First-principles data

Compound & Symmetry & Theory & Remark & Energy relative to the composition-weighted average of Ge$_{3}$Si$_{3}$C$_{2}$ and Sn$_{3}$Si$_{3}$C$_{2}$ in their Pmm2 forms [meV per atom] \\
\hline
Sn2GeSi3C2 & Pmm2 & TM & doubtful: it includes the strain energy of another functional's geometry & 57.44 \\